According to DFT-PBEsol, monoclinic ordered Cs0.5Rb0.5Ag3Se2 (space group Cm) has a ΔE_mix vs. C2/m CsAg3Se2 and C2/m RbAg3Se2 of 1.619 meV per atom.
According to HSE06+D3(BJ), monoclinic Se4SnV (space group C2/m) has a magnetization M of 0.17 μB/atom.